Simulation summary

MoCo4Rh2Ga (P4/mmm) | LDA (remark: doubtful: it includes the strain energy of another functional's geometry) | formation enthalpy: -0.2 eV/atom
ordered AuZn2Ge0.5Si0.5 (P-6m2) | r²SCAN | formation enthalpy: 0.2 eV/atom